Computed values

* Ag3PS4 [Pmn2_1, #31]: r2SCAN meta-GGA mean Bader effective charge Q_B of Ag 0.46 e, mean Bader effective charge Q_B of P 1.47 e, mean Bader effective charge Q_B of S -0.72 e
* intermetallic Y4Pd6Pt7 [Im-3m, #229]: r2SCAN meta-GGA DOS(E_F) 0.33 per eV per atom
* Sr5SnTe6 [C2/m]: r2SCAN+rVV10 modulus of elasticity in shear 23.0 GPa, tensile modulus 57.4 GPa, negative ratio of transverse to axial strain 0.25, crystallographic density D_x 5.04 g/cc, bulk modulus of elasticity 37.8 GPa, A^U 1.4
* La6PSe5 [C2/m, #12]: r2SCAN+rVV10 unscreened Drude plasma frequency ħω_p 4.06 eV, lowest principal unscreened plasma frequency 3.79 eV, lowest plasmon energy ħω_pl 1.93 eV, width of the transparency window above the plasmon 0.00 eV, solar absorptance of an opaque sample 48 %, visible light transmission (VLT) through a 10 nm film 77 %
* AgHfF6 [Fm-3m]: r2SCAN meta-GGA average electron effective mass 1.10 m₀
* yttrium scandium nickel germanide YSc2Ni4Ge4 [Immm, #71]: r2SCAN meta-GGA C11 235 GPa, C12 84.1 GPa, C13 80.6 GPa, C22 268 GPa, C23 59.5 GPa, C33 264 GPa
* intermetallic Sc2PdAl3 [P6_3/mmc, #194]: r2SCAN meta-GGA magnetic moment per atom 0.2 μB/atom
* potassium lithium cadmium hydride K3LiCd2H8 [P-3m1, #164]: r2SCAN meta-GGA effective mass of holes in the a–b plane 1.7 m₀, c-axis hole effective mass 1.7 m₀